DFT results

- lone Mo adatom at a step of Cu(100) whose edge runs along a close-packed row: RPBE (remark: the adatom is metastable, as it's lower once it enters or rearranges the surface) energy change on moving from the terrace to the foot of the step -0.530 eV
- single Ir adatom at a B-type step on Ir(111) with 50% In in the edge row, at every other site: RPBE (remark: the adatom is metastable, as it's lower once it enters or rearranges the surface; the added element's arrangement is assumed) energy change on moving from the terrace to the foot of the step -0.898 eV
- lone Ti adatom at a step of Mo(110) whose edge runs along a close-packed row: r²SCAN+rVV10 (remark: the slab's magnetism may be an artefact) energy change on moving from the terrace to the foot of the step -0.730 eV
- single Ag atom adsorbed at an A-type, square-microfaceted step of Co(0001): RPBE energy change on moving from the terrace to the foot of the step -0.327 eV